[DFT-PBEsol] Al2CuSe3I [Cm, No. 8]: shear modulus (Hill average) = 21.78 GPa, Young's modulus (Hill average) = 55.62 GPa, Poisson's ratio (Hill average) = 0.277, longitudinal speed of sound in a polycrystal = 3.906 km/s, transverse speed of sound in a polycrystal = 2.169 km/s
[SevenNet-0 (machine-learned potential)] Sc8AsP3Se4 [R-3m, No. 166]: shear modulus (Hill average) = 36.57 GPa, Young's modulus (Hill average) = 95.52 GPa, elastic constant C11 = 127.7 GPa, elastic constant C12 = 54.72 GPa, elastic constant C13 = 61.43 GPa, elastic constant C33 = 128.8 GPa